r2SCAN+rVV10 run on rhombohedral Cl6KPb2Tl [No. 146] finished: mean atoms-in-molecules (AIM) charge on K = 0.87 e, mean atoms-in-molecules (AIM) charge on Tl = 0.76 e, mean atoms-in-molecules (AIM) charge on Pb = 1.33 e, mean atoms-in-molecules (AIM) charge on Cl = -0.72 e
r2SCAN+rVV10 shifted to the HSE06 gap run on orthorhombic tin sesquiselenide [No. 62] finished: static refractive index n(0) = 3.30, ion-clamped dielectric constant = 10.9, refractive index at 589 nm = 4.35, birefringence Δn at long wavelengths = 0.245, 589 nm birefringence = 0.572, optical absorption edge at 1 μm⁻¹ (direct transitions only) = 1.29 eV
r2SCAN+rVV10 run on monoclinic I6InTl5 [No. 12] finished: electron occupation of the 6s subshell per thallium atom = 2.0, normalized first moment of the occupied Tl 6s projected density of states about the VBM = -4.55 eV, electron occupation of the 6p subshell per thallium atom = 0.9, electron occupation of the 5s subshell per indium atom = 1.9, normalized first moment of the occupied In 5s projected density of states about the VBM = -2.82 eV, electron occupation of the 5p subshell per indium atom = 1.0
DFT (r2SCAN) run on cubic Ca6NPb2 [No. 225] finished: Fermi-level DOS projected onto Ca 3d orbitals (per eV per Ca atom) = 0.001, Fermi-level DOS projected onto Pb 6s orbitals (per eV per Pb atom) = 0.00, Fermi-level DOS projected onto Pb 6p orbitals (per eV per Pb atom) = 0.008, Fermi-level DOS projected onto N 2p orbitals (per eV per N atom) = 0.00
DFT (r2SCAN) run on monoclinic EuGe2O5 [No. 15] finished: shortest Ge–O bond length = 1.77 Å, shortest Eu–O bond length = 2.43 Å
DFT (r2SCAN) run on tetragonal Cr3Ir4Rh [No. 139] finished: V/N = 14 Å³ per atom
DFT (r2SCAN) run on hexagonal AlFeS7Y3 [No. 173] finished: shortest Al–S bond length = 2.23 Å, shortest Fe–S bond length = 2.47 Å, shortest Y–S bond length = 2.76 Å
r2SCAN+rVV10 run on CsBiHgCl6 [P312] finished: electron density-of-states effective mass = 1.2 m_0, electron effective density of states (Nc) at 300 K = 3.3e+19 cm^-3, splitting between the lowest and second-lowest conduction bands = 1.16 eV, hole effective mass mp* = 30 m_0, mdh* = 23 m_0, effective valence band density of states (300 K) = 2.8e+21 cm^-3
r2SCAN+U run on monoclinic Ce3O11Th3 [No. 6] finished: electron occupation of the 5f subshell per thorium atom = 0.6, mean energy of the filled thorium 5f states measured from the Fermi level = -3.60 eV, electron occupation of the 2p subshell per oxygen atom = 4.7, mean energy of the filled oxygen 2p states measured from the Fermi level = -3.93 eV
DFT (r2SCAN) run on cubic AlCu [No. 198] finished: main component Vzz of the EFG tensor at Cu = -1.27 ×10²¹ V/m², asymmetry parameter η of the Cu EFG tensor = 0.00, magnitude of the Cu quadrupole coupling constant = 6.76 MHz, frequency of the uppermost Cu NQR line = 3.38 MHz, main component Vzz of the EFG tensor at Al = -1.16 ×10²¹ V/m², asymmetry parameter η of the Al EFG tensor = 0.00
DFT (r2SCAN) run on rhombohedral Au2CuSc4Zn [No. 166] finished: resistivity × MFP, worst axis = 13.8 ×10⁻¹⁶ Ω m²
DFT (r2SCAN) run on tetragonal GdTl [No. 123] finished: electron occupation of the 5d subshell per gadolinium atom = 2.1, mean energy of the filled gadolinium 5d states measured from the Fermi level = -1.79 eV, electron occupation of the 4f subshell per gadolinium atom = 7.0, mean energy of the filled gadolinium 4f states measured from the Fermi level = -5.66 eV, electron occupation of the 6s subshell per thallium atom = 1.3, mean energy of the filled thallium 6s states measured from the Fermi level = -6.68 eV
r2SCAN shifted to the HSE06 gap run on trigonal Al2F9Sc [No. 164] finished: static refractive index n(0) = 1.37, ion-clamped dielectric constant = 1.89, refractive index at 589 nm = 1.38, birefringence Δn at long wavelengths = 0.007, 589 nm birefringence = 0.007, νd = 110
DFT (r2SCAN) run on tetragonal AgCa2FeO3Se [No. 129] finished: rigidity modulus = 47.4 GPa, elastic modulus (E) = 122 GPa, transverse contraction ratio = 0.29, density ρ = 5.12 g/cm3, B = 96.6 GPa, A^U = 0.44
DFT (r2SCAN) run on rhombohedral AlLaPdPt [No. 160] finished: interband part of Im ε(ω) at a photon energy of 0.5 eV = 65, interband part of Im ε(ω) at a photon energy of 0.75 eV = 53, interband part of Im ε(ω) at a photon energy of 1 eV = 26, interband part of Im ε(ω) at a photon energy of 1.25 eV = 19, interband part of Im ε(ω) at a photon energy of 1.5 eV = 20, interband part of Im ε(ω) at a photon energy of 2 eV = 12
DFT (r2SCAN) run on tetragonal BaMg6Sn2 [No. 123] finished: electron occupation of the 5p subshell per barium atom = 6.0, mean energy of the filled barium 5p states measured from the Fermi level = -14.06 eV, electron occupation of the 5s subshell per tin atom = 1.7, mean energy of the filled tin 5s states measured from the Fermi level = -7.36 eV, electron occupation of the 5p subshell per tin atom = 4.0, mean energy of the filled tin 5p states measured from the Fermi level = -2.22 eV
DFT (r2SCAN) run on quartz-type gallium phosphate finished: incompressibility = 42 GPa
DFT (r2SCAN) run on orthorhombic CoCrMo [No. 74] finished: magnitude of the Cr quadrupole coupling constant = 6.79 MHz, frequency of the uppermost Cr NQR line = 3.49 MHz, main component Vzz of the EFG tensor at Co = 2.56 ×10²¹ V/m², asymmetry parameter η of the Co EFG tensor = 0.85, magnitude of the Co quadrupole coupling constant = 26.0 MHz, frequency of the uppermost Co NQR line = 5.15 MHz
DFT (r2SCAN) run on Sc2Mg2Cu3 [R-3m] finished: reflectivity (450 nm) = 41 %, reflectivity (550 nm) = 52 %, reflectivity (633 nm) = 58 %, reflectivity (650 nm) = 60 %
r2SCAN+U run on monoclinic O9Sn2Sr3V [No. 12] finished: main component Vzz of the EFG tensor at Sn = 3.42 ×10²¹ V/m², asymmetry parameter η of the Sn EFG tensor = 0.13, main component Vzz of the EFG tensor at V = 3.82 ×10²¹ V/m², asymmetry parameter η of the V EFG tensor = 0.04, magnitude of the V quadrupole coupling constant = 4.80 MHz, frequency of the uppermost V NQR line = 1.03 MHz
r2SCAN+rVV10 run on monoclinic Al(HPO4)(H2PO4)·H2O [No. 14] finished: ΔHf = -2.0 eV/atom
r2SCAN+rVV10 run on monoclinic Br6NaTl2Y [No. 14] finished: mean atoms-in-molecules (AIM) charge on Na = 0.88 e, mean atoms-in-molecules (AIM) charge on Tl = 0.71 e, mean atoms-in-molecules (AIM) charge on Y = 2.09 e, mean atoms-in-molecules (AIM) charge on Br = -0.73 e
DFT (r2SCAN) run on tetragonal Mn4RhTi5 [No. 123] finished: magnetization M = 0.0 μB/atom
r2SCAN+U run on monoclinic Fe2LiMn2O16P4 [No. 6] finished: magnetization M = 0.0 μB/atom